| Compound | Symmetry | Functional | Result |
|---|---|---|---|
| Na2AgSb | Cmcm | r2SCAN+rVV10 | a-axis hole effective mass 0.39 m_e; c-axis hole effective mass 0.45 m_e; m_h* (∥ b) 1.3 m_e |
| Ag2Ga3Al3 | C2/m | r2SCAN meta-GGA | DOS(E_F) 0.32 per eV per atom |
| ZnNiPuO6 | C2/c | r2SCAN+U | electron effective mass for density of states calculations 11 m_e; effective density of states in the conduction band at room temperature 8.8e+20 per cm³; energy offset of the next same-spin conduction band 0.00 eV; effective mass of a hole (m*_h) 8.4 m_e; hole DOS effective mass 11 m_e; effective density of states in the valence band at room temperature 9.2e+20 per cm³ |
| BaSiO3 | C2/c | r2SCAN meta-GGA | electron effective mass for density of states calculations 0.48 m_e; effective density of states in the conduction band at room temperature 8.3e+18 per cm³; gap to the next-higher conduction band 0.25 eV; effective mass of a hole (m*_h) 25 m_e; hole DOS effective mass 14 m_e; effective density of states in the valence band at room temperature 1.3e+21 per cm³ |
| NbMnAs | Pnma | r2SCAN meta-GGA | stiffness coefficient c11 261 GPa; stiffness coefficient c12 141 GPa; stiffness coefficient c13 90.1 GPa; stiffness coefficient c22 248 GPa; stiffness coefficient c23 114 GPa; stiffness coefficient c33 221 GPa |
| Ba3EuNb2O9 | P-3m1 | r2SCAN meta-GGA | V_zz(Nb) 1.37 ×10²¹ V/m²; Nb quadrupolar asymmetry parameter η_Q 0.00; abs(C_Q) for Nb 10.6 MHz; highest-frequency Nb NQR line 1.77 MHz |
| Ba2ZnSn3 | Fmmm | r2SCAN meta-GGA | C_abs/V of a small sphere in water (400–700 nm) 15 μm²/μm³; C_abs/V of a small sphere in water (700–1350 nm) 6.9 μm²/μm³ |
| Cu7Al | Fm-3m | r2SCAN meta-GGA | unscreened Drude plasma frequency ħω_p 7.91 eV; lowest bulk plasmon energy 11.21 eV; plasmonic quality factor −ε_1/ε_2 at 633 nm 1.8; solar-weighted absorptance of an optically thick sample 21 %; daylight transmittance of a 10 nm film 41 %; mean interband ε″ (800–2500 nm) 24 |
| C20H24Cd2Cl4N2O4 | P-1 | r2SCAN+rVV10 | average electron effective mass 10.00 m_e |
| WFeCo | Imma | r2SCAN meta-GGA | atomic volume 12.5 Å³/atom |
| Rh4In3Sn | I4/mmm | r2SCAN meta-GGA | color coordinate L* 74; CIE a* -3; colour coordinate b* 2; C* 3 |
| Na2La(CO3)(PO4) | P21/m | r2SCAN meta-GGA | V_zz(Na) -1.13 ×10²¹ V/m²; Na quadrupolar asymmetry parameter η_Q 0.30; abs(C_Q) for Na 2.84 MHz; highest-frequency Na NQR line 1.44 MHz; V_zz(La) 4.88 ×10²¹ V/m²; La quadrupolar asymmetry parameter η_Q 0.88 |